First-principles data

DFT-r2SCAN run on Na3Au5S4 (sodium gold sulfide) in Ccc2, (011) face finished: surface energy = 0.4 J/m2
r2SCAN+rVV10 run on Na2AuSb (sodium gold antimonide) in Cmcm, temperature: 300 finished: lattice thermal conductivity in its best direction at 300 K by the Boltzmann equation in r2SCAN = 1.15 W/(m K), mean lattice thermal conductivity with one isotope of each element at 300 K by the Boltzmann equation in r2SCAN = 0.93 W/(m K), share of the heat-carrying phonons' scattering that is by four-phonon collisions at 300 K by the Boltzmann equation in r2SCAN = 18.7 %, free path beyond which half of the heat is carried at 300 K by the Boltzmann equation in r2SCAN = 15.5 nm, lattice thermal conductivity along a at 300 K by the Boltzmann equation in r2SCAN = 0.88 W/(m K), lattice thermal conductivity along b at 300 K by the Boltzmann equation in r2SCAN = 0.75 W/(m K)
r2SCAN+rVV10 run on Ga3Mo2S7 in P-6, temperature: 300 finished: lattice thermal conductivity in its best direction at 300 K by the Boltzmann equation in r2SCAN = 49.25 W/(m K), mean lattice thermal conductivity with one isotope of each element at 300 K by the Boltzmann equation in r2SCAN = 36.63 W/(m K), share of the heat-carrying phonons' scattering that is by four-phonon collisions at 300 K by the Boltzmann equation in r2SCAN = 7.1 %, free path beyond which half of the heat is carried at 300 K by the Boltzmann equation in r2SCAN = 136.0 nm, lattice thermal conductivity along a at 300 K by the Boltzmann equation in r2SCAN = 49.25 W/(m K), lattice thermal conductivity along b at 300 K by the Boltzmann equation in r2SCAN = 49.25 W/(m K)
r2SCAN, with independent particles run on Ni2Co3O9 in P-1, gap: HSE06, wavelength: 365, period: 100, width: 30, height: 150 finished: film's refractive index n at 365 nm = 2.48, film's extinction coefficient k at 365 nm = 1.98